DFT results

* CrSn3 (space group I4/mmm): PET-OMat-S (machine-learned potential) modulus of rigidity (Hill average) 10.02 GPa, Hill-averaged Young's modulus 28.31 GPa, elastic stiffness c11 69.20 GPa, elastic stiffness c12 46.65 GPa, elastic stiffness c13 44.79 GPa, elastic stiffness c33 76.12 GPa
* Be2Si2P3Sb (space group C2), in the Be2Si2P3As lattice: PET-OMAD-S (machine-learned potential) modulus of rigidity (Hill average) 58.83 GPa, Hill-averaged Young's modulus 149.0 GPa, Voigt-Reuss-Hill Poisson ratio ν_VRH 0.266, polycrystalline P-wave velocity 7.239 km s⁻¹, transverse sound velocity vt of the polycrystalline aggregate 4.086 km s⁻¹, Debye temperature from elastic wave velocities 526.1 K
* MgAlInSiO6 (space group R3): MACE-MPA-0 (machine-learned potential) modulus of rigidity (Hill average) 95.67 GPa, Hill-averaged Young's modulus 242.9 GPa, elastic stiffness c11 353.6 GPa, elastic stiffness c12 132.0 GPa, elastic stiffness c13 81.39 GPa, elastic stiffness c33 297.7 GPa
* CaIrIn (space group Pnma): MACE-MPA-0 (machine-learned potential) modulus of rigidity (Hill average) 29.32 GPa, Hill-averaged Young's modulus 78.17 GPa, Voigt-Reuss-Hill Poisson ratio ν_VRH 0.333, polycrystalline P-wave velocity 3.701 km s⁻¹, transverse sound velocity vt of the polycrystalline aggregate 1.851 km s⁻¹, Debye temperature from elastic wave velocities 219.1 K
* Pb9SnBi2 (space group P4/mmm): PET-OMat-S (machine-learned potential) modulus of rigidity (Hill average) 7.58 GPa, Hill-averaged Young's modulus 21.43 GPa, elastic stiffness c11 50.00 GPa, elastic stiffness c12 38.27 GPa, elastic stiffness c13 37.01 GPa, elastic stiffness c33 49.48 GPa
* GaVO4 (space group C2/m): PET-OMat-S (machine-learned potential) modulus of rigidity (Hill average) 51.19 GPa, Hill-averaged Young's modulus 135.4 GPa, Voigt-Reuss-Hill Poisson ratio ν_VRH 0.323, polycrystalline P-wave velocity 6.742 km s⁻¹, transverse sound velocity vt of the polycrystalline aggregate 3.449 km s⁻¹, Debye temperature from elastic wave velocities 504.2 K
* Ta4Mo3 (space group I4/mmm): EAM (force field) modulus of rigidity (Hill average) 83.32 GPa, Hill-averaged Young's modulus 221.1 GPa, elastic stiffness c11 298.4 GPa, elastic stiffness c12 169.1 GPa, elastic stiffness c13 167.6 GPa, elastic stiffness c33 307.9 GPa
* KLuTe2 (space group R-3m), in the KGdTe2 lattice: DFT (PBEsol) modulus of rigidity (Hill average) 17.27 GPa, Hill-averaged Young's modulus 42.06 GPa, elastic stiffness c11 52.66 GPa, elastic stiffness c12 11.65 GPa, elastic stiffness c13 13.62 GPa
* In4Al2Sb3As3 (space group P-4m2), in the In4Ga2Sb3As3 lattice: PET-MAD-S 1.6 (machine-learned potential) modulus of rigidity (Hill average) 25.75 GPa, Hill-averaged Young's modulus 66.39 GPa, elastic stiffness c11 90.68 GPa, elastic stiffness c12 24.86 GPa, elastic stiffness c13 41.05 GPa, elastic stiffness c33 77.18 GPa
* InTeF (space group P-1): PET-MAD-S 1.6+D3(BJ) (machine-learned potential) modulus of rigidity (Hill average) 10.60 GPa, Hill-averaged Young's modulus 26.82 GPa, Voigt-Reuss-Hill Poisson ratio ν_VRH 0.265
* CoNi2Sn8 (space group P-1): MACE-MPA-0 (machine-learned potential) modulus of rigidity (Hill average) 17.93 GPa, Hill-averaged Young's modulus 49.70 GPa, Voigt-Reuss-Hill Poisson ratio ν_VRH 0.386, polycrystalline P-wave velocity 3.542 km s⁻¹, transverse sound velocity vt of the polycrystalline aggregate 1.528 km s⁻¹, Debye temperature from elastic wave velocities 183.1 K
* RbUF6 (space group R-3): DFT (PBEsol) modulus of rigidity (Hill average) 6.51 GPa, Hill-averaged Young's modulus 16.27 GPa, elastic stiffness c11 26.70 GPa, elastic stiffness c12 8.71 GPa, elastic stiffness c13 2.72 GPa, elastic stiffness c33 18.87 GPa
* NbW6 (space group C2/m): MACE-MPA-0 (machine-learned potential) modulus of rigidity (Hill average) 138.2 GPa, Hill-averaged Young's modulus 365.9 GPa, Voigt-Reuss-Hill Poisson ratio ν_VRH 0.324, polycrystalline P-wave velocity 5.523 km s⁻¹, transverse sound velocity vt of the polycrystalline aggregate 2.818 km s⁻¹, Debye temperature from elastic wave velocities 370.7 K
* KSbF6 (space group Fm-3m): DFT (PBEsol) modulus of rigidity (Hill average) 5.48 GPa, Hill-averaged Young's modulus 14.75 GPa, elastic stiffness c11 42.15 GPa, elastic stiffness c12 2.96 GPa, elastic stiffness c44 1.42 GPa
* CoPtNi2 (space group P4/mmm): PET-OMat-S (machine-learned potential) modulus of rigidity (Hill average) 96.31 GPa, Hill-averaged Young's modulus 245.9 GPa, elastic stiffness c11 271.4 GPa, elastic stiffness c12 139.8 GPa, elastic stiffness c13 141.9 GPa, elastic stiffness c33 260.8 GPa
* K2PdS2 (space group Cmc21): r2SCAN meta-GGA modulus of rigidity (Hill average) 14.89 GPa, Hill-averaged Young's modulus 39.42 GPa, Voigt-Reuss-Hill Poisson ratio ν_VRH 0.324, polycrystalline P-wave velocity 4.149 km s⁻¹, transverse sound velocity vt of the polycrystalline aggregate 2.119 km s⁻¹
* CeIrGa3 (space group I4mm): SevenNet-0 (machine-learned potential) (remark: doubtful: it relaxed to a cell whose proportions differ from the given one's by over 8%) modulus of rigidity (Hill average) 20.36 GPa, Hill-averaged Young's modulus 56.92 GPa, elastic stiffness c11 118.9 GPa, elastic stiffness c12 64.16 GPa, elastic stiffness c13 86.09 GPa, elastic stiffness c33 136.1 GPa
* TiV2N (space group P4/nmm): PET-OMat-S (machine-learned potential) modulus of rigidity (Hill average) 76.35 GPa, Hill-averaged Young's modulus 203.0 GPa, elastic stiffness c11 330.5 GPa, elastic stiffness c12 142.4 GPa, elastic stiffness c13 131.2 GPa, elastic stiffness c33 317.7 GPa
* Li5IrO4 (space group C2/m): MACE-MPA-0 (machine-learned potential) modulus of rigidity (Hill average) 38.05 GPa, Hill-averaged Young's modulus 96.91 GPa, Voigt-Reuss-Hill Poisson ratio ν_VRH 0.274, polycrystalline P-wave velocity 5.164 km s⁻¹, transverse sound velocity vt of the polycrystalline aggregate 2.883 km s⁻¹, Debye temperature from elastic wave velocities 435.6 K
* Hg3CdSe2Te2 (space group R3m): PET-OMat-S (machine-learned potential) modulus of rigidity (Hill average) 13.88 GPa, Hill-averaged Young's modulus 36.95 GPa, elastic stiffness c11 59.79 GPa, elastic stiffness c12 27.34 GPa, elastic stiffness c13 22.76 GPa, elastic stiffness c33 63.21 GPa
* HgP2 (space group R3m): optPBE-vdW modulus of rigidity (Hill average) 14.06 GPa, Hill-averaged Young's modulus 35.44 GPa, elastic stiffness c11 100.5 GPa, elastic stiffness c12 18.17 GPa, elastic stiffness c13 4.42 GPa
* V2Al (space group Cmcm): PET-OMat-S (machine-learned potential) modulus of rigidity (Hill average) 46.31 GPa, Hill-averaged Young's modulus 125.9 GPa, energy relative to the I4/mmm phase 35.99 meV/atom, Voigt-Reuss-Hill Poisson ratio ν_VRH 0.359, polycrystalline P-wave velocity 6.447 km s⁻¹, transverse sound velocity vt of the polycrystalline aggregate 3.020 km s⁻¹
* Ga3Al2P4Sb (space group Imm2): GFN1-xTB (tight binding) modulus of rigidity (Hill average) 28.80 GPa, Hill-averaged Young's modulus 75.85 GPa, Voigt-Reuss-Hill Poisson ratio ν_VRH 0.317, empirical-model Hv 4.348 GPa, polycrystalline P-wave velocity 5.399 km s⁻¹, transverse sound velocity vt of the polycrystalline aggregate 2.794 km s⁻¹
* KHgBr3 (space group Pm-3m): PET-MAD-S 1.6 (machine-learned potential) modulus of rigidity (Hill average) 11.37 GPa, Hill-averaged Young's modulus 30.04 GPa, elastic stiffness c11 49.56 GPa, elastic stiffness c12 17.11 GPa, elastic stiffness c44 8.94 GPa, Voigt-Reuss-Hill Poisson ratio ν_VRH 0.321